Computed values

DFT-PBEsol run on KRbGd2Se2S2 (Pm), 2 + 2 superlattice finished: ΔHf = -1.8 eV atom⁻¹
DFT-HSE06 run on yttrium copper silver oxide Y2CuAgO4 (P-6m2), 1 + 1 superlattice finished: theoretical density = 5.392 g/cc, mean nearest-neighbor separation = 2.026 Å, a = 3.513 Å, length of lattice vector c = 11.91 Å, mean bond length at the Cu site for 2-fold coordination = 1.825 Å, mean bond length at the Ag site for 2-fold coordination = 2.060 Å
DFT (LDA) run on Ag2In2SeSTe2 (R3m), 1 + 1 superlattice (remark: doubtful: it includes the strain energy of another functional's geometry) finished: ΔHf = -0.2 eV atom⁻¹
DFT (LDA) run on GaAlSeS, 2D form, two layers, turned 180°, Se over Se finished: bilayer E_bind per unit area = 0.160 J/m^2